{"formula": "lithium hexafluorostannate (Li2SnF6)", "sg": "R3", "xc": "hybrid DFT (HSE06)", "computed bandgap [eV]": 7.92}
{"formula": "Ba2NiPdO6", "sg": "R3", "xc": "PET-OMat-S (machine-learned potential)", "remark": "without LO-TO splitting", "highest phonon wavenumber at q = 0 (without LO–TO splitting) [cm^-1]": 571}